DFT results

## CuV (P4/mmm)
r2SCAN meta-GGA results
volume: 13.4 Å³ per atom

## Ga2Pd3O6 (C2/m)
r2SCAN meta-GGA results
net magnetic moment: 0.00 μB per atom

## RuGaO3 (P-1)
r2SCAN meta-GGA results
density: 7.11 g/cm³
energy above competing phases: 143 meV/atom
cohesive energy: 4.97 eV/atom

## W4YB (P21/m)
r2SCAN meta-GGA results
volume: 16.6 Å³ per atom